Compound & Symmetry & Case & Method & Result \\
\hline
tetragonal Pt$_2$NiNb & I4/mmm & - & r2SCAN+rVV10 & shear modulus 119 GPa; Young's modulus 310 GPa \\
trigonal Ag$_2$NaTe$_2$ & P-3m1 & (10-11) slab & r2SCAN & surface energy 0.3 J/m² \\